Simulation summary

triclinic ordered Sn₀.₂₅Ge₀.₅Si₀.₂₅Se₀.₂₅S₁.₇₅ (P1) was studied in DFT (PBEsol), where its volume equals 24.6 Å3/atom.
Within HSE06+D3(BJ), a neutral S vacancy (V_{S}) (site 3 of 4) in orthorhombic TaNb₂WS₈ (Imm2) (relative to the pure elements, supercell of 24 atoms) (remark: doubtful: it includes the strain energy of another functional's geometry) is found to have a formation energy of 2.81 eV.
orthorhombic Rb₂CuAuO₄ (Amm2) was studied in OFR2 (remark: doubtful: it includes the strain energy of another functional's geometry), where its ΔE_mix vs. Cmcm RbCuO₂ and Cmcm RbAuO₂ equals 11.18 meV/atom.
LiCrGe2O6 (C2/c) was studied in PBEsol+DMFT, where its maximum long-time d-shell magnetic moment in the paramagnetic phase equals 2.925 Bohr magnetons and its maximum instantaneous local moment of a d shell equals 3.058 Bohr magnetons.
Within SCAN, a neutral native Pt interstitial (Ptᵢ) in monoclinic Ti₃Pt₄Si₄ (C2/m) (33-atom simulation cell) is found to have an electronic density of states near the Fermi level (within about 0.4 eV) of 0.539 states/eV per atom.
The (001) surface plane of orthorhombic Sc₂InN₃ (Cmcm) (t_film = 9.1 Å) was studied in DFT (PBEsol), where its surface energy σ equals 1.12 J/m2.
The (11-20) surface plane of trigonal CsMgTlCl₆ (P312) (t_film = 13.3 Å) was studied in hybrid DFT (HSE06), where its EA equals 4.84 eV.
Within HISS, a neutral native Zn interstitial (Znᵢ) in monoclinic ordered Mg₀.₇₅Zn₀.₂₅O (C2/m) (32-atom simulation cell) is found to have a calculated widest band gap in the vicinity of the Fermi level of 3.542 eV and a calculated E_gap (HOMO-LUMO) of 1.848 eV.
Within DFT (PBEsol), a neutral Rh-on-Ru antisite defect (Rh_{Ru}) (next to 5 Rh and 7 Ru) in hexagonal Ru₄Rh₃ (P6₃/m) (28-site supercell, μ_Ru at the Ru-rich limit) is found to have a formation energy of 0.10 eV.
Within DFT (PBEsol), tetragonal Ti₂VFe (P4/mmm) is found to have a lowest Γ-point phonon frequency excluding acoustic modes (imaginary reported as negative) of 170.9 cm^-1.
A substitutional Rh impurity at the Ir site (Rh_{Ir}) in cubic Ti₂CrIr (Fm-3m) (sublattice concentration 1/8) was studied in PBEsol+DMFT, where its maximum long-time d-shell magnetic moment in the paramagnetic phase equals 0.674 Bohr magnetons and its maximum instantaneous local moment of a d shell equals 2.059 Bohr magnetons.
A substitutional In impurity at the Au site (In_{Au}) in rhombohedral Nb₃AuN (R-3m) (sublattice concentration 1/7) was studied in hybrid DFT (HSE06), where its electronic density of states near the Fermi level (within about 0.4 eV) equals 0.593 states/eV per atom.
Within PET-OMAD-S (machine-learned potential), Zr3Pt3Al2Ga (Amm2) is found to have a volume of 17.4 Å3/atom.
The (100) surface of FeCoPt4Ni2 (I4/mmm) (3.8 Å film) was studied in EAM (force field), where its surface energy σ equals 2.64 J/m2.
Within DFT (PBEsol), orthorhombic Y₇ScSi₈ (Pmm2) (middle pair) is found to have an electronic density of states near the Fermi level (within about 0.4 eV) of 0.544 states/eV per atom and a pair interaction energy E_int (negative values indicate attraction) of -0.039 eV.
Within hybrid DFT (HSE06), triclinic Sr₃PtSn₃ (P-1) is found to have an electronic density of states near the Fermi level (within about 0.4 eV) of 0.341 states/eV per atom.